DFT results

Calculations on Ta$_3$PdH$_3$ (#51) with GGA-PBE yield an E$_{form}$ of -0.16 eV/atom.
With GGA-PBE, we obtain for CeNiAl$_4$ (#63) a shear elastic modulus of 63.5 GPa and a Young's modulus of 155 GPa.
Calculations on Lu2Hf4O11 (C2/m) with r²SCAN yield a net spin moment of 0.00 μB per atom.
Calculations on WTeO6 (P21/c) with r²SCAN yield a volumetric mass density of 6.86 g cm⁻³ and a cohesive energy of 5.01 eV/atom.
With GGA-PBE, we obtain for NbSb (#194) a volumetric mass density of 8.38 g cm⁻³, a decomposition energy (negative if stable) of 153 meV per atom, a cohesive energy of 4.98 eV/atom and a total DOS at the Fermi energy of 0.42 per eV per atom.
Calculations on CaMg$_3$Mn$_4$O$_{12}$ (#204) with r2SCAN+U yield a mean atomic volume of 9.5 Å³/atom.
With GGA-PBE, we obtain for ordered Cs$_{0.8}$Rb$_{0.2}$Au (#83) a net spin moment of 0.00 μB per atom.
With PBEsol+DMFT at 600 K, paramagnetic, we obtain for Sr3SnRuO7 (I4mm) (double counting: following, kelvin: 600) a DMFT spectral gap in the paramagnetic state of 0.0 eV, a DMFT quasiparticle mass enhancement m*/m$_b$ of 2.9, a Sommerfeld constant per formula unit calculated within DMFT of 28.7 mJ/(mol K²), a maximum persistent local magnetic moment along one axis in the paramagnetic state (DMFT) of 1.3 μB and a largest equal-time local moment ⟨m_z²⟩^(1/2) from dynamical mean-field theory (DMFT) of 1.90 μB.
Calculations on Cs2Hg3I8·H2O (Cm) with r2SCAN+rVV10 yield a net spin moment of 0.00 μB per atom.
Calculations on ZrPdAuSi$_2$ (#119) with GGA-PBE yield a bulk modulus of 153 GPa.
Calculations on LiPt (#187) with GGA-PBE yield a net spin moment of 0.00 μB per atom.
With r2SCAN+rVV10, we obtain for Tl$_2$Pt$_3$S$_4$ (#10) a shear elastic modulus of 20.3 GPa and a Young's modulus of 55.3 GPa.
With r²SCAN, we obtain for Ag$_2$LaLuS$_4$ (#7) a volumetric mass density of 5.76 g cm⁻³ and a cohesive energy of 4.77 eV/atom.
With HSE, we obtain for NH4B5O8·4H2O (I-4) a calculated E$_g$^dir of 7.28 eV.
Calculations on MoCl$_2$ (#139) with r2SCAN+U+rVV10 yield a calculated band gap of 1.98 eV.
With r2SCAN+U, we obtain for CsCoO$_2$ (#5) a mean atomic volume of 18.1 Å³/atom.